Calculated properties

| Compound | System | Theory | Remark | Result |
|---|---|---|---|---|
| amorphous SiO₂ with 4.1 OH per 100 Å² of surface | reaction [C2H3O2]* + Ru(chd)(CO)3 → [C2H3O2]Ru(chd)(CO)2* + CO (Ru(chd)(CO)3 = tricarbonyl(1,3-cyclohexadiene)ruthenium) at a full inhibitor layer of acetic acid (bound by AcOH + OH* → C2H3O2* + H2O; 3.4 per nm²), less one molecule per cell,, 1.45 nm² cell, gas at 10 Pa | transition-state theory on optB88-vdW//r2SCAN+rVV10 | not checked against measurements; from a constrained structure, not a true saddle; one patch of a glass that a learned potential made; the slab has a lower form; with estimated vibrations | log10 of the rate constant of the reaction from the adsorbed state in s⁻¹ (250 °C) -2.2 |
| amorphous Al₂O₃ with 7.2 OH per 100 Å² of surface | reaction Mo(MeCp)(CO)2(NO) → Mo(MeCp)(CO)(NO)* + CO (Mo(MeCp)(CO)2(NO) = dicarbonyl(methylcyclopentadienyl)(nitrosyl)molybdenum) at a full inhibitor layer of acetylacetone (enol) (bound by Hacac + OH* → C5H7O2* + H2O; 3.6 per nm²), 1.11 nm² cell, gas at 10 Pa | transition-state theory on HSE06-D3(BJ)//r2SCAN+rVV10 | not checked against measurements; a surface atom is drawn up, over an unknown barrier; an unconfirmed saddle; one patch of a glass that a learned potential made; the slab has a lower form; with estimated vibrations | log10 of the rate constant of the reaction from the adsorbed state in s⁻¹ (250 °C) -14.2 |
| amorphous Si₃N₄ surface with 4.3 NH₂ nm⁻² and 4.3 NH nm⁻² | reaction RuO4 → RuO4* (in which the surface's Si-N bond parts) at a full inhibitor layer of hexafluoroacetylacetone (enol) (bound by Hhfac + NH2* → C5HO2F6* + NH3; 1.7 per nm²), 1.16 nm² cell, gas at 10 Pa | transition-state theory on optB88-vdW//r2SCAN+rVV10 | not checked against measurements; a structure isn't fully relaxed; from a constrained structure, not a true saddle; its edge-sharing tetrahedra may be unusually reactive; one patch of a glass that a learned potential made; the slab has a lower form; with estimated vibrations | log10 of the rate constant of the reaction from the adsorbed state in s⁻¹ (250 °C) -18.5 |
| bare Ru(0001) | reaction [C2H3O2]* + Ru(cymene)(chd) → [C2H3O2]Ru(cymene)* + chd (Ru(cymene)(chd) = (1,3-cyclohexadiene)(p-cymene)ruthenium) at a full inhibitor layer of acetic acid (bound by AcOH → C2H3O2* + ½ H2; 7.6 per nm²), less one molecule per cell,, 1.57 nm² cell, gas at 10 Pa | transition-state theory on rev-vdW-DF2//r2SCAN+rVV10 | not checked against measurements; a spectator ligand has slipped on or left its metal; an unconfirmed saddle; with estimated vibrations | log10 of the rate constant of the reaction from the adsorbed state in s⁻¹ (250 °C) -12.3 |
| amorphous HfO₂ with 6.7 OH per 100 Å² of surface | reaction MoCl5 → MoCl4* + Cl* at a full inhibitor layer of butanethiol (bound by BuSH + OH* → C4H9S* + H2O; 3.3 per nm²), 1.19 nm² cell, gas at 10 Pa | transition-state theory on rev-vdW-DF2//r2SCAN+rVV10 | not checked against measurements; from a constrained structure, not a true saddle; one patch of a glass that a learned potential made; with estimated vibrations | log10 of the rate constant of the reaction from the adsorbed state in s⁻¹ (400 °C) 3.7 |